At the r2SCAN level, ThNiSi3 in Cmmm shows a mean Bader atomic volume of thorium of 21.1 Å3, a mean Bader atomic volume of nickel of 14.1 Å3 and a mean Bader atomic volume of silicon of 17.2 Å3.

At the r²SCAN+rVV10 level, Rb2LiHgCl5 in Cmc2_1, no. 36 shows a mean Bader atomic volume of rubidium of 27.1 Å3, a mean Bader atomic volume of lithium of 3.7 Å3, a mean Bader atomic volume of mercury of 20.4 Å3 and a mean Bader atomic volume of chlorine of 33.8 Å3.

According to r²SCAN+rVV10, Cs2CoNbS4 in P-1, no. 2 has a mean Bader atomic volume of cesium of 38.3 Å3, a mean Bader atomic volume of cobalt of 13.4 Å3, a mean Bader atomic volume of niobium of 14.3 Å3 and a mean Bader atomic volume of sulfur of 33.9 Å3.

At the r2SCAN level, RbLi2(OH)3 in P2_1/m, no. 11 shows a mean Bader atomic volume of rubidium of 23.7 Å3, a mean Bader atomic volume of lithium of 3.0 Å3, a mean Bader atomic volume of oxygen of 18.0 Å3 and a mean Bader atomic volume of hydrogen of 2.4 Å3.

According to r2SCAN, Hf8MoPt2 in C2/m, no. 12 has a mean Bader atomic volume of hafnium of 17.6 Å3, a mean Bader atomic volume of molybdenum of 27.9 Å3 and a mean Bader atomic volume of platinum of 28.9 Å3.

At the r2SCAN level, MgCo3Al2 in P4/mmm, no. 123 shows a mean Bader atomic volume of magnesium of 5.1 Å3, a mean Bader atomic volume of cobalt of 18.8 Å3 and a mean Bader atomic volume of aluminum of 5.3 Å3.

According to r2SCAN, V6W5Mn in Immm has a mean Bader atomic volume of vanadium of 10.3 Å3, a mean Bader atomic volume of tungsten of 18.9 Å3 and a mean Bader atomic volume of manganese of 14.0 Å3.

At the r2SCAN level, KRh2In9 in P6/mmm, no. 191 shows a mean Bader atomic volume of potassium of 23.4 Å3, a mean Bader atomic volume of rhodium of 20.6 Å3 and a mean Bader atomic volume of indium of 25.6 Å3.

At the r2SCAN level, MgZrRh in P4/nmm, no. 129 shows a mean Bader atomic volume of magnesium of 7.2 Å3, a mean Bader atomic volume of zirconium of 16.3 Å3 and a mean Bader atomic volume of rhodium of 30.9 Å3.

According to r²SCAN+rVV10, Cs3TlCa2Br9 in P-3m1, no. 164 has a mean Bader atomic volume of cesium of 42.5 Å3, a mean Bader atomic volume of thallium of 22.9 Å3, a mean Bader atomic volume of calcium of 13.2 Å3 and a mean Bader atomic volume of bromine of 41.9 Å3.

According to r2SCAN, Na2Pd(NO2)4 in Pna2_1, no. 33 has a mean Bader atomic volume of sodium of 8.9 Å3, a mean Bader atomic volume of palladium of 16.8 Å3, a mean Bader atomic volume of nitrogen of 8.0 Å3 and a mean Bader atomic volume of oxygen of 16.1 Å3.

According to r2SCAN, TaAl in Cmmm, no. 65 has a mean Bader atomic volume of tantalum of 19.9 Å3 and a mean Bader atomic volume of aluminum of 13.2 Å3.